When Cd3Zn4Te7 (space group Cm) is calculated with HSE, the elastic Debye temperature is 196.6 K. We ran r²SCAN on Ag2ZnSiS4 (space group Pc) (+3% uniaxial strain along [010], other dimensions held) and found that its hole mass (harmonic mean over directions) is 0.941 m_e, its energy relative to the unstrained cell is 5.010 meV/atom and its uniaxial stress, positive in tension is 2.657 GPa. We ran HSE12s on CoAu7 (space group I4/mmm) and found that its magnetic moment is 0.00 μB/atom. When ScNi2Pt2Au (space group Imm2) (+2.4% biaxial strain in the (001) plane, other dimensions held) is calculated with HSE, the density of states within about 0.2 eV of the Fermi level is 0.446 states/eV per atom, the energy relative to the unstrained cell is 21.27 meV/atom and the mean in-plane stress, positive in tension is 8.914 GPa. When TiRuCu (space group Cmcm) is calculated with GGA-PBEsol, the formation energy is -0.35 eV/atom. When AgTlVF6 (space group F-43m) is calculated with PET-OMat-S (machine-learned potential), the volume is 18.3 Å³/atom. We ran r²SCAN on Ni5CuGa4 (space group P4/mmm) (-0.8% biaxial strain in the (001) plane) and found that its lattice constant a is 2.857 Å, its lattice constant c is 14.32 Å, its density is 9.035 g/cm³, its mean distance to the nearest neighbour is 2.466 Å, its shortest distance from Ni to its first shell of neighbours is 2.434 Å and its longest distance from Ni to its first shell of neighbours is 2.923 Å. When TaNb7N4 (space group P3m1) is calculated with MACE-MPA-0 (machine-learned potential), the formation energy is -0.83 eV/atom.